Simulation summary

crystal, space group, case, functional, remark, result
SnSiO4, Pmmm, -, DFT (r2SCAN), -, wavenumber of the lowest-lying optical phonon at the Brillouin zone centre (negative if imaginary) -230.3 cm⁻¹
AlNi4Y, Cmmm, -, DFT (r2SCAN), -, density ρ 7.021 g/cm³; ⟨d_NN⟩ 2.495 Å; lattice constant a 4.974 Å; unit cell dimension b 8.381 Å; lattice constant c 3.979 Å; average nearest-neighbor distance at the 8-coordinate Al site 2.439 Å
Al2As2InN, P3m1, -3% biaxial strain in the (0001) plane, DFT-LDA, -, E_strain 20.99 meV atom⁻¹; mean in-plane stress (negative in compression) -5.920 GPa
SrPtWO6, P312, -, DFT (r2SCAN), -, cell volume per atom 14.1 Å^3/atom
PbS3SeZn2, Cm, -, PET-MAD-S 1.6+D3(BJ) (machine-learned potential), without LO-TO splitting, highest optical phonon frequency at Γ 310 cm⁻¹
Bi5SbWO12, P1, +4.5% biaxial strain in the (010) plane, DD-PBE0, -, calculated band gap E_g 3.68 eV
CNTaV3, Imm2, on the lattice of TaMo3CN, DFT (PBEsol), doubtful, intrinsic resistivity at 300 K 129.4 uOhm cm
Bi4Ga5In2P3, R3m, -, DFT (r2SCAN), -, density ρ 6.308 g/cm³; ⟨d_NN⟩ 2.572 Å; lattice constant a 4.308 Å; lattice constant c 74.05 Å; average nearest-neighbor distance at the 4-coordinate Bi site 2.709 Å
Nb3Rh, Fm-3m, -, DFT (r2SCAN), -, electronic DOS in a window of about ±0.2 eV centered on the Fermi energy 0.632 states/eV per atom; G_H 84.19 GPa; E_VRH 222.6 GPa; energy per atom referenced to the Pm-3n structure 79.91 meV atom⁻¹; Poisson's ratio (Hill) 0.322; polycrystalline longitudinal sound velocity 5.816 km/s
GaH5K2, P4/mmm, -, PBEsol+D3(BJ), -, cell volume per atom 14.1 Å^3/atom
ordered Ba0.5Sr0.5O2, Pmmm, 1 + 1 superlattice, DFT (r2SCAN), -, density ρ 4.739 g/cm³; ⟨d_NN⟩ 1.883 Å; lattice constant a 4.381 Å; unit cell dimension b 4.533 Å; lattice constant c 5.099 Å; average distance between Sr and its 8 nearest neighbours 2.659 Å
Ga2AlN3, I-4m2, -1.5% biaxial strain in the (110) plane, DFT-LDA, -, E_strain 4.527 meV atom⁻¹; mean in-plane stress (negative in compression) -4.304 GPa